DFT results

formula, system, theory, remark, phonon frequency at 50% cumulative lattice thermal conductivity [THz], cutoff phonon mean free path for 50% accumulation of κ_lat [nm]
4H-SiC, "Fe_C defect, 4H, C k site, neutral charge state, off-site Fe (interstitial–vacancy-like), defect concentration 1×10²⁰ cm⁻³, 300 K, RTA", PBEsol (partly with r²SCAN force constants) + T-matrix and Boltzmann transport, "the same calculation in r2SCAN missed its lab check; from a small supercell, whose images affect the defect strongly", 2.3, 1600